Simulation summary

According to r2SCAN+rVV10, one Ni atom on a substrate-free GaSe single layer with an isolated Se vacancy in the uppermost Se plane (adsorbed state reached from the upper face, periodic substrate layer of 63 atoms) has an energy of the highest occupied state referenced to the atom-side vacuum level of -5.92 eV and a LUMO energy referenced to vacuum at the atom-bearing face of -3.88 eV.

At the r2SCAN+rVV10 level, the reaction Ta-O + HF → Ta-F + H-O of one molecule with one Ta-O bond in amorphous-phase Ta2O5 (in the reaction product formed at one typical 1.9 Å bond, where the attacked Ta had 6 O ligands and the departing O bound 3 Ta at 125° and 140° to that bond) (remark: a learned potential made the glass; the molecule splits at another bond first; the attacked bond doesn't fully break) shows a distance between the attacked Ta and the leaving O of 2.40 Å, a distance of the molecule's fluorine atom from the attacked tantalum atom of 1.99 Å, a distance between the attacking molecule's fluorine and the transferring hydrogen of 1.67 Å and a separation between the departing oxygen and the hydrogen being transferred of 0.98 Å.

At the HSE06 on r2SCAN geometries level, an O atom (bonded to 4 Zn; 3.41 Å from the defect) at interstitial H (charge +1; as a hydroxyl; nearest metals Zn at 2.3 Å, In at 2.4 Å, In at 2.5 Å, Zn at 2.6 Å and In at 3.0 Å) in In-Ga-Zn oxide (amorphous, 5:1:6 metal atomic ratio) (remark: such values missed their lab check; a learned potential made the glass) shows a NQCC C_Q for ¹⁷O of -1.84 MHz.

At the r2SCAN+rVV10 level, the etch step *OH + *OH → *O + H2O(g) (H2O forming from OH and a neighbouring OH; once the site has reacted with 2 HF) on pristine tetragonal SrTiO3(001) with SrO termination (1.21 nm² slab cell) (remark: not checked against measurements; the initial surface may have a lower form) shows a ΔE_rxn including desorption of the products of 2.00 eV and an E_rxn to the adsorbed product state of 0.88 eV.

At the PBEsol level, the band of the symmetric N-H stretch of weakly hydrogen-bonded NH2 bonded to Si (7 modes per cell) at the reacting site before the step N-H* + MoF6 → N-MoF5* + HF on β-Si3N4(0001) with NH2 and NH coverages of 6.0 and 6.0 nm⁻² (1.5 nm² per periodic cell) shows an average length of the bonds undergoing the stretching vibration of 1.023 Å.

According to r2SCAN with HSE06 band edges, substitutional carbon on the hafnium site (CHf) in HZO (space group P-1, No. 2) (chemically ordered alloy) (remark: a charge may not be stable; the host's gap may be too narrow) has an E(-1/-2) - E_VBM of 4.55 eV and an E_CBM - E(-1/-2) of 0.82 eV.

According to r2SCAN+rVV10, the reaction P=O + NH3 → P(NH2)-OH of one molecule with one P=O bond in PSG with a cation fraction P/(P + Si) of 1/9 (model Si32P4O74) (at one 1.45 Å bond picked for a low transition state, with the attacked P bonded to 4 O, and the double bond's O to 1 P, at the transition state) (remark: the glass is a bond-switching model) has a Bader charge on the attacked P atom of 3.69 e, a double-bond O Bader charge of -1.40 e, a Bader effective charge of the N atom originating from the molecule of -1.45 e and a Bader charge on the transferred H atom of 0.57 e.

At the rev-vdW-DF2//r2SCAN+rVV10 level, the reaction N-H* + GeCl4 → N-GeCl3* + HCl on a-Si2N2O with mixed termination (1.7 NH2 + 3.4 OH + 3.4 NH per nm²) (in-plane cell area 1.18 nm²) (remark: r2SCAN+rVV10 missed its lab check on barriers; includes a surface proton's move; its edge-sharing tetrahedra may be unusually reactive; one patch of a glass that a learned potential made; the slab has a lower form) shows an ETS − EIS, with the adsorbed state as initial state (IS) of 0.69 eV.

At the RPBE//r2SCAN+rVV10 level, the removal of one surface atom as SiF2(g) on Si(100)(2×1)-H (one H atop each dimer atom) with 6.8 F per nm² substituted for H (1.18 nm² slab cell) (remark: not checked against measurements; an upper bound) shows an E_removal (easiest site found, any ligands from the surface) of 3.71 eV.

At the ωB97M-V without VV10//ωB97X-D3(BJ) level, gaseous Al(iPr) (name: isopropylaluminium) (remark: not checked against measurements) shows a static electronic polarizability (αxx + αyy + αzz)/3 of 12.5 Å³.

At the ωB97M-V//ωB97X-D3(BJ) level, gaseous GeMe3(OSiH3) (name: trimethyl(siloxy)germane) shows an O 2p weight in the hole orbital created by vertical ionization of 38 %, a C 2p weight in the hole orbital created by vertical ionization of 35 %, a H 1s weight in the hole orbital created by vertical ionization of 16 %, a Ge 4p weight in the hole orbital created by vertical ionization of 5 % and a √⟨r²⟩ of the orbital emptied upon vertical ionization of 2.1 Å.

At the HSE06 on r2SCAN geometries level, an O atom (bonded to 1 In, 1 Ga and 1 Zn; 2.96 Å from the defect) at an O vacancy holding one H (charge -1; as H on metal; the missing O was bonded to 1 In and 2 Zn; nearest metals Zn at 1.9 Å, In at 2.4 Å, Zn at 2.8 Å, Ga at 3.2 Å and Ga at 3.4 Å) in low-density non-crystalline InGaZnO4 (mass density 5.24 g/cm³) (remark: such values missed their lab check; a learned potential made the glass; metals trap two of the electrons, and in HSE06 such forms are almost never as stable as charge +1) shows a NQCC C_Q for ¹⁷O of 4.50 MHz.

At the transition-state theory on ωB97M-V//r2SCAN+rVV10 level, the reaction O-H* + MoO2Cl2 → O-MoO2Cl* + HCl at a full inhibitor layer of 1,3-dimethylimidazol-2-ylidene (bound by IMe + H* → C5H9N2*; 0.7 per nm²) on amorphous SiO2 with 4.1 OH/nm² (1.45 nm² supercell, gas pressure 10 Pa) (remark: not checked against measurements; one patch of a glass that a learned potential made; the slab has a lower form; with estimated vibrations) shows an Arrhenius activation energy referenced to the adsorbed state at 400 °C of 1.34 eV, a log10 of the rate constant from the adsorbed state in s⁻¹ at 400 °C of 3.2, a common logarithm of the rate coefficient for the reverse process (per second) at 400 °C of 11.5 and a log10 of the reactive uptake coefficient at 400 °C of -3.1.

According to TASK, near-interface V_O for SiO2 on the polar c-plane faces of 4H-SiC (depth 5.0 Å from interface 1 into amorphous SiO2, 4H-SiC Si face (0001), site bonded to 2 Si) (remark: one site in one model; shallow levels aren't counted) has an equilibrium defect charge for any Fermi-level position in the band gap of 4H-SiC of 0.00 e.

According to ωB97M-V//ωB97X-D3(BJ), CoF⁻(g) → Co⁻(g) + F(g) (remark: not checked against measurements) has an energy of dissociation at 0 K of 5.28 eV.

According to PBEsol, anatase TiO2 co-doped with 1 N substituting for O and 1 interstitial H per 8 formula units (lowest-energy arrangement identified, unstressed, Cm, a ≤ b in the ideal anatase setting) (remark: the same calculation in r2SCAN+rVV10 missed its lab check) has a frequency of the soft mode polarized along a of 202 cm^-1, a soft phonon frequency for polarization along b of 187 cm^-1, a soft-mode frequency along the c axis of 321 cm^-1, a soft-mode fraction of the ionic dielectric constant along a of 0.16, a soft-mode fraction of the ionic dielectric constant along b of 0.12 and a relative contribution of the soft mode to the lattice dielectric constant along c of 0.78.